Calculated properties

Compound; Space group; Theory; Result; experiment
B₄U; P4/mbm, #127; r2SCAN; "ρ 9.25 g/cm^3; decomposition energy ΔEd (compound minus competing phases) -111 meV atom⁻¹; cohesive energy 6.61 eV per atom; DOS(EF) 0.11 per eV per atom"; density 9.38 g/cm³ (tetragonal), cohesive energy 6.36 eV per atom (tetragonal, atomization energy from thermochemical data at 298 K)
BrSeTb; Pmmn, #59; r²SCAN+rVV10; "ρ 5.72 g/cm^3; decomposition energy ΔEd (compound minus competing phases) 8 meV atom⁻¹"; -
tau-AlMn; P4/mmm, #123; r2SCAN; "ρ 4.90 g/cm^3; decomposition energy ΔEd (compound minus competing phases) -66 meV atom⁻¹; cohesive energy 3.74 eV per atom; DOS(EF) 0.36 per eV per atom"; AlMn (τ (L1_0), P4/mmm): density 5.2 g/cm³
CNSn₂Zr₄; Pmma, #51; r2SCAN; "ρ 7.39 g/cm^3; decomposition energy ΔEd (compound minus competing phases) 14 meV atom⁻¹; cohesive energy 6.26 eV per atom; DOS(EF) 0.39 per eV per atom"; -